Computed values

In2O3 (Ia-3) with Nb on 1.56% of the In sites (4.8×10²⁰ cm⁻³), periodic array of neutral dopants, site beside 6 O, at the undoped r2SCAN lattice, site symmetry 2, no spin-orbit coupling
functional: r2SCAN
remark: the same calculation in HSE06 missed its lab check
optical m* for n-type carriers: 0.397 mₑ
bare free-carrier plasmon energy: 1.82 eV

Ge-substituted BAs (F-43m, B-site dopant fraction 6.25%, dopant concentration 2.3×10²¹ cm⁻³), without spin-orbit coupling, periodic arrangement of neutral dopant atoms, undoped bulk r2SCAN cell dimensions
functional: r2SCAN
remark: the same calculation in HSE06 missed its lab check
optical m* for n-type carriers: 0.404 mₑ
bare free-carrier plasmon energy: 2.79 eV

InGaZnO4 (R3m) with Br on 6.25% of the O sites (3.1×10²¹ cm⁻³), crystal with Ga and Zn in separate layers, periodic array of neutral dopants, site beside 1 Ga and 3 Zn, at the undoped r2SCAN lattice, site symmetry 3m, no spin-orbit coupling
functional: LAK on r2SCAN geometries
remark: the same calculation in HSE06 missed its lab check; the structure may be peculiar to so small a cell; the mass is rough, as the band is strongly mixed
optical m* for n-type carriers: 0.691 mₑ
bare free-carrier plasmon energy: 2.47 eV